First-principles data

crystal	case	functional	remark	result
a regular In-O bond near the interface of amorphous Al2O3 on amorphous InGaZnO4	3.3 Å into the amorphous InGaZnO4 from interface 2, total charge 0, reaction: In-O + HF → In-F + H-O	RPBE	one path at one site in one model; the start was held apart, and is no minimum; the start is hardly a minimum; more than one step, with one saddle converged; the path dips below its start; not checked against measurements	ETS − EIS 0.15 eV
H interstitial near the Si(001) interface with Si4O5N2	site in a-Si4O5N2 at 4.3 Å from interface no. 1, bound to 1 N in the +1 state and to 1 Si in the -1 state	HISS	one site in one model; one charge is only metastable; the same calculation in HSE06 missed its lab check	defect level (+1/0) above EV of silicon 1.87 eV; defect level (0/-1) above EV of silicon -0.21 eV
PF3 on Si-terminated tetragonal MoSi2(112) with 15.7 preadsorbed Si atoms/nm²	surface cell area 1.65 nm²	rev-vdW-DF2	this method missed its lab check on clean surfaces; the search may have missed a lower arrangement of the layer; the layer is metastable	adsorption energy, with more negative values meaning stronger binding -0.42 eV
bare (0001)-oriented ruthenium surface	Cl atom (in Cl4Mo; bonded to Mo, and to 2 Ru of the surface; one of 2 alike) of the adsorbed product of the step MoCl5 → MoCl4* + Cl*, surface coverage 0.99 nm⁻²	r²SCAN ΔSCF on r²SCAN+rVV10 geometries	not checked against measurements; the product may have lower forms	Cl 2p3/2 BE shift (after adding the work function of the surface without adsorbates, reference: Cl attached to H in HCl vapor) -3.33 eV; Cl 2p3/2 CLS in the initial-state approximation, relative to Cl bonded to H in gas-phase HCl, after addition of the adsorbate-free slab's work function 0.99 eV; core-hole screening part of the Cl 2p3/2 CLS relative to Cl bonded to H in an isolated HCl molecule, with the pre-adsorption surface work function added to the binding energy -4.32 eV
perovskite CaHfO3	(001) film at +2% biaxial strain, space group P21/m, pseudocubic axes a ≤ b, single domain at 0 K and fixed strain	LDA	not checked against measurements	out-of-plane dielectric constant between fields of ±1 MV/cm 22.1; field-induced polarization perpendicular to the film at 1 MV/cm 1.87 μC/cm²; energy stored per unit volume at a through-thickness field of 1 MV/cm 0.93 J/cm³
beta-CSi	interstitial F atom (F_i), using elemental reference phases for the atomic chemical potentials	r²SCAN with HSE06 band edges	a lower state may be missing; not checked against measurements	defect formation energy E^f for a mid-gap Fermi level 1.93 eV; thermodynamically stable charge state at EF = E_VBM + Eg/2 1 e
HfO2, tetragonal, S.G. P42/nmc, N on 3.12% of anion sites, compensating O vacancies on 1.56% of O sites	pseudomorphic to the polar phase's (001) plane biaxially strained by +2%, adopting its own minimum-energy orientation, Hf32O61N2 cell	r²SCAN+rVV10	this method missed its lab check; the tetragonal cell is distorted, and is tetragonal only on average	mean static dielectric constant at fixed strain 31.1; clamped out-of-plane static dielectric constant with the c axis lying in the film plane 34.7; minimum principal value of the static relative permittivity tensor at fixed strain 19.6; middle eigenvalue of the static dielectric tensor at fixed strain 32.0; maximum principal static dielectric constant, strain-clamped 41.5
ordinary bond between two C atoms close to where SiO2 meets the polar faces of 4H-SiC (interface model 4)	1.1 Å into the 4H-SiC from interface 1, the Si face, (0001), of 4H-SiC against SiO2, total charge 0, reaction: C-C + HCl → C-Cl + H-C	HISS	one path at one site in one model; not checked against measurements	reaction energy 4.22 eV
gaseous SnH3(OiPr)	name: trihydrido(isopropoxo)tin	ωB97M-V without VV10//ωB97X-D3(BJ)	not checked against measurements	electronic contribution to the mean static polarizability 12.4 Å^3
amorphous Ga-Zn-O with Ga:Zn = 5:1	Ga atom (neighbours O at 1.82, 1.84, 1.85 and 1.88 Å; nearest metal Zn at 2.91 Å; 4.97 Å from the defect) at an O vacancy holding two H (charge +1; as one H on metal and a hydroxyl; the missing O was bonded to 3 Ga; nearest metals Ga at 1.8 Å, Ga at 1.9 Å, Ga at 2.3 Å, Zn at 2.8 Å and Ga at 3.0 Å)	r²SCAN	a learned potential made the glass; this form is never the stable one in HSE06	local s spin magnetization inside the PAW sphere 0.005 electrons; p spin population ρp inside the atom's PAW sphere 0.003 electrons; d spin density integrated over the atom's PAW sphere 0.001 electrons
reactant adduct in the vapor-phase protolysis step WOF4 + HCOOH → WO(HCOO)F3 + HF	multiplicity = 1	PW6B95-D3(BJ)//ωB97X-D3(BJ)	not checked against measurements	relative enthalpy ΔH at 298 K (isolated reactants taken as zero) -82.0 kJ/mol
sinoite (N2OSi2)	Pd incorporated on the Si sublattice (PdSi)	r²SCAN	the spin is unsure	N_unpaired (q = +2) 0.0; N_unpaired (q = +1) 1; N_unpaired (q = -1) 1; N_unpaired (q = -3) 1; N_unpaired (q = -4) 0.0; μ_Pd in the PAW sphere at defect charge state q = +1 0.34 μB
α-cristobalite SiO2(101) with 4.9 single silanols per nm²	etch step (*O)3Si(SH) + HF(g) → (*O)2SiF(SH) + *OH (HF breaking the Si-O back bond), 1.63 nm² cell	RPBE//r²SCAN+rVV10	not checked against measurements	pre-reaction adsorption energy (negative = favorable) -0.31 eV; energy of reaction (infinitely separated reactants to product) 1.21 eV; reaction energy at the most favourable site found (product relative to separated reactants) -0.10 eV
acidic Si–O hydrolysis (cluster: Si(OH)3-OSiH3, model for: SiO2, etchant: aq. H3O⁺)	extra explicit waters: 3, etchant: 1 M, mechanism: associative	ωB97M-V/C-PCM//B3LYP-D4	this method missed its lab check; probably too high, as the hydronium must stay beside the bond	ΔG of the reactant complex vs. separated reactants (25 °C) 25.4 kJ/mol; ΔG at 25 °C from the separated reactants to the first transition state (Si–O bond formation with hydrogen transfer) 82.2 kJ/mol; Gibbs energy of the addition intermediate at 25 °C measured from the isolated reactants 80.1 kJ/mol; ΔG(TS2, Si–O cleavage + H transfer) vs. separated reactants at 25 °C 84.5 kJ/mol; product-complex free energy at 25 °C, referenced to the free reactants 49.9 kJ/mol
W (110), bare	full inhibitor layer of butyl(dimethylamino)dimethylsilane (bound by SiMe2(nBu)(NMe2) → SiC8H20N* + ½ H2), in-plane cell area 1.48 nm², areal density of 2.0 molecules/nm²	RPBE//r²SCAN+rVV10	r2SCAN+rVV10 missed its lab check on layers' densities and losses	mean ΔE_rxn per molecule 1.11 eV; adsorption reaction energy of the weakest-bound molecule in the layer (negative = exothermic) 1.75 eV
a-In–Ga–Zn–O with cation ratio In:Ga:Zn = 3:1:2	O atom (bonded to 2 In and 2 Zn; 3.85 Å from the defect) at an O vacancy (charge +2; the missing O was bonded to 3 In; nearest metals In at 2.1 Å, In at 2.2 Å, In at 2.6 Å, In at 2.7 Å and Zn at 3.6 Å)	r²SCAN	not checked against measurements; a learned potential made the glass; without the cell's charged background, about 0.2 eV higher per unit of positive charge; with the core hole its sign may differ	initial-state ΔBE(O 1s) vs. the O mean in the defect-free film 0.41 eV; O 1s binding energy shift in the initial-state approximation, relative to the same atom without the defect 0.39 eV